{"compound": "YScNb2Ge2", "space_group": "P4mm", "method": "r²SCAN", "electrons per atom (filled shells, Ge 4s)": 1.3, "band centre from the Fermi level (filled shells, Ge 4s) [eV]": -8.85, "electrons per atom (filled shells, Ge 4p)": 3.2, "band centre from the Fermi level (filled shells, Ge 4p) [eV]": -2.66}